Computed values

crystal  space group  functional  mean Bader charge on praseodymium atoms [e]  mean Bader charge on samarium atoms [e]  mean Bader charge on oxygen atoms [e]  mean Bader charge on selenium atoms [e]
Sm₂Pr₂O₄Se₃  Amm2  r2SCAN  2.10  2.10  -1.40  -0.94